Calculated properties

Calculations on the reaction Ta(NMe2)5 → Ta(NMe2)4* + NMe2* (dissociative adsorption) on uncovered Ge(100)-p(2×2) with buckled surface dimers (in-plane supercell area 1.28 nm²) with r²SCAN+rVV10 yield a d(Ta–Ge) at the TS (bond formed) of 3.06 Å, a d(N–Ge) at the TS (bond formed) of 3.02 Å, a d(Ta–N) at the TS (bond cleaved) of 2.17 Å and a lower-bound estimate of the transition structure's imaginary frequency of 80 cm⁻¹.